Simulation summary

* L12 Pt₃Al: LAK density of states within about 0.2 eV of the Fermi energy 0.683 states/eV per atom, mean carrier speed at the Fermi energy 3.892 10⁵ m/s
* zirconium indium nitride Zr₂InN [R3m, No. 160]: r²SCAN density of states within about 0.2 eV of the Fermi energy 0.426 states/eV per atom, mean carrier speed at the Fermi energy 4.222 10⁵ m/s
* intermetallic MgRuIn [Amm2, No. 38], (001) in-plane biaxial strain of -2.4%: LDA+SOC (remark: doubtful: the average over energy may be far from the value at the Fermi level itself, and can even change the other way) density of states within about 0.2 eV of the Fermi energy 0.466 states/eV per atom
* intermetallic Cu₇Ag₂ [P3̄1m, No. 162], shear strain of +1.5% between the [0001] and [11̄00] directions: WC (remark: doubtful) density of states within about 0.2 eV of the Fermi energy 0.259 states/eV per atom
* intermetallic Pd₄Au₅ [C2/m, No. 12]: vdW-DF density of states within about 0.2 eV of the Fermi energy 0.442 states/eV per atom
* barium calcium ruthenium oxide Ba₂CaRuO₆ [I4/m, No. 87]: mBEEF (remark: not the ground state) density of states within about 0.2 eV of the Fermi energy 0.507 states/eV per atom, spin polarization near E_F 100 %, maximum atom-resolved spin moment 1.398 μB
* 2H-tantalum(IV) selenide [P6₃/mmc, No. 194]: r²SCAN density of states within about 0.2 eV of the Fermi energy 0.781 states/eV per atom
* PbLaN [P4/nmm]: optB88-vdW density of states within about 0.2 eV of the Fermi energy 0.744 states/eV per atom
* CsCl-type scandium monoarsenide: r²SCAN density of states within about 0.2 eV of the Fermi energy 0.597 states/eV per atom
* Ba2Ag2Zn4GaPb [C2], -0.8% uniaxial strain along [010]: PBEsol density of states within about 0.2 eV of the Fermi energy 0.466 states/eV per atom, E_strain 0.178 meV atom⁻¹, longitudinal stress in uniaxial tension (+) or compression (−) -0.354 GPa
* Nb2V3Fe [R-3m]: SCAN+rVV10 density of states within about 0.2 eV of the Fermi energy 0.841 states/eV per atom
* intermetallic SmZn₅ [P6/mmm, No. 191]: PBEsol density of states within about 0.2 eV of the Fermi energy 1.867 states/eV per atom, spin polarization near E_F 80.99 %, maximum atom-resolved spin moment 5.424 μB
* FeCuSbAsSe₆ [R3, No. 146]: PBEsol density of states within about 0.2 eV of the Fermi energy 0.556 states/eV per atom, spin polarization near E_F -15.72 %, maximum atom-resolved spin moment 0.957 μB
* lanthanum iron telluride La₂FeTe [R3̄m, No. 166]: PBEsol density of states within about 0.2 eV of the Fermi energy 1.570 states/eV per atom, mean carrier speed at the Fermi energy 2.027 10⁵ m/s, spin polarization near E_F -64.98 %, elastic stiffness coefficient c11 75.86 GPa, elastic stiffness coefficient c12 34.12 GPa, elastic stiffness coefficient c13 35.35 GPa
* sodium indium arsenide NaInAs [C2/m, No. 12], (001) in-plane biaxial strain of +1%: PBEsol density of states within about 0.2 eV of the Fermi energy 0.108 states/eV per atom, E_strain 0.694 meV atom⁻¹, mean biaxial stress (tension positive) 0.491 GPa
* intermetallic Y₅LiIn₄ [P4/mmm, No. 123], pressurized to 3 GPa: PBEsol density of states within about 0.2 eV of the Fermi energy 0.654 states/eV per atom